Computed values

DFT-PBE predicts that Al₂GaScO₆ (R3, No. 146) (remark: without LO-TO splitting) has a top zone-centre optical mode of 668 cm-1.
MACE-MPA-0 (machine-learned potential) predicts that AlInGa2O6 (P-3m1) (+1.5% biaxial strain in the (10-10) plane) has an E_strain of 3.426 meV per atom and a half-trace of the in-plane stress tensor (compression negative) of 3.283 GPa.
DFT-r2SCAN gives CoFe₂Cu₃O₆ (C2/m, No. 12) a magnetization M of 1.10 μB per atom.
DFT-PBEsol predicts that Zn4Te3S (Cm) (+2% uniaxial strain along [010]) has an electron band mass of 0.12 m_0.
GFN1-xTB (tight binding) predicts that a sheet of NbWS2Se2 (-1% uniaxial strain along a shortest lattice vector) has an electronic density of states near the Fermi level (within about 0.2 eV) of 0.729 states/eV per atom, an E_strain of 0.598 meV per atom and a 2D uniaxial stress σ (positive in tension) of -0.747 N/m.
DFT-r2SCAN predicts that AlInZnO₄ (Imma, No. 74) (-1.5% uniaxial strain along [010]) has a maximum first-shell bond length around oxygen of 2.162 Å and a mean transverse strain ε_trans of 0.436 %.
TPSS gives TaHfB₂ (P4/mmm, No. 123) an electronic density of states near the Fermi level (within about 0.2 eV) of 0.316 states/eV per atom and a mean magnitude of the group velocity on the Fermi surface of 7.709 10⁵ m/s.
PBE+U predicts that NiZn3Ge2O8 (Pmc21) has a cell length a of 6.131 Å, a lattice parameter b of 5.001 Å and a unit-cell edge length c of 10.47 Å.
DFT-r2SCAN gives ScY₃O₆ (P3m1, No. 156) (remark: doubtful: it includes the strain energy of another functional's geometry) a heat of formation of -3.82 eV atom⁻¹.
optB86b-vdW gives La₃Si₂ (P4/mbm, No. 127) (at 4 GPa) a calculated electronic band gap of 0.00 eV.
DFT-r2SCAN gives scheelite-type CaMoO4 (I41/a) (-1% biaxial strain in the (001) plane) an E_strain of 1.505 meV per atom and a half-trace of the in-plane stress tensor (compression negative) of -1.899 GPa.
DFT-PBE predicts that W₃NbO₈ (P2/m, No. 10) has a heat of formation of -2.02 eV atom⁻¹.
PET-OMat-S (machine-learned potential) predicts that sinoite (Si₂N₂O) (-2.4% uniaxial strain along [010]) has an E_strain of 4.582 meV per atom and a uniaxial stress σ (positive in tension) of -5.253 GPa.
DFT-PBE gives LaBiAl2O6 (I-42m) (at 1.5 GPa) (remark: doubtful) a harmonic average of the effective mass of holes over crystal directions of 1.352 m_0.
LAK gives CsCl-type AuLi an atomic volume of 16.6 Å3/atom.
MACE-MPA-0 (machine-learned potential) predicts that CsGaRe2O6 (P4/mmm) has a heat of formation of -1.41 eV atom⁻¹.